First-principles data

Formula	Symmetry	Case	Theory	Remark	Result	observed
Nb4W3Mo2	No. 164	-	DFT (PBEsol)	-	bulk elastic modulus 249 GPa	-
K2ScTlI6	No. 146	-	DFT (PBEsol)	doubtful	conduction-band effective mass 2.37 m0	-
Ga2Al4P3Sb3	No. 115	-2.4% biaxial strain in the (001) plane	MACE-MPA-0 (machine-learned potential)	-	volume per atom 24 Å³ per atom	-
chromium gallium carbide MAX phase	-	+3% uniaxial strain along [0001], other dimensions held	DFT (PBEsol)	-	calculated energy band gap 0.0 eV	unstrained Cr2GaC (Cr2AlC type, P63/mmc): band gap 0 eV (a metal, no gap)